DFT results

Crystal; Space group; System; Functional; Result
Ru4GeSi; P4/mmm, no. 123; -; r2SCAN meta-GGA; DOS near E_F (about ±0.2 eV) 1.206 states/eV per atom
GeSi6C; R3m, no. 160; at 10 GPa; HSE12s+SOC; DOS near E_F (about ±0.2 eV) 0.017 states/eV per atom
Zr3Te; Pm-3n, no. 223; in the Ti3Te lattice; r2SCAN meta-GGA; DOS near E_F (about ±0.2 eV) 1.076 states/eV per atom
CaAg5Mg; I-4m2, no. 119; -; DFT (PBEsol); "DOS near E_F (about ±0.2 eV) 0.396 states/eV per atom; Voigt–Reuss–Hill shear modulus 25.84 GPa; Hill-averaged Young's modulus 69.75 GPa; elastic tensor component C11 109.2 GPa; elastic tensor component C12 73.01 GPa; elastic tensor component C13 47.55 GPa"
TaRh2Zn; P4/mmm, no. 123; -; HSE06 hybrid DFT; "DOS near E_F (about ±0.2 eV) 0.568 states/eV per atom; mean magnitude of the group velocity on the Fermi surface 4.936 10⁵ m/s; Voigt–Reuss–Hill shear modulus 51.63 GPa; Hill-averaged Young's modulus 142.1 GPa; elastic tensor component C11 230.1 GPa; elastic tensor component C12 162.8 GPa"
Zn4GaSi; Pmmm, no. 47; -; r2SCAN meta-GGA; "DOS near E_F (about ±0.2 eV) 0.296 states/eV per atom; free-carrier plasma energy averaged over all directions 10.50 eV; orientationally averaged ρλ figure of merit 6.642 10⁻¹⁶ Ω m²"
Y2CuZn; P4/mmm, no. 123; -; r2SCAN meta-GGA; "DOS near E_F (about ±0.2 eV) 0.706 states/eV per atom; mean magnitude of the group velocity on the Fermi surface 4.140 10⁵ m/s"
Ni2GaAl; P4/mmm, no. 123; -; HSE06 hybrid DFT; "DOS near E_F (about ±0.2 eV) 0.295 states/eV per atom; mean magnitude of the group velocity on the Fermi surface 9.689 10⁵ m/s"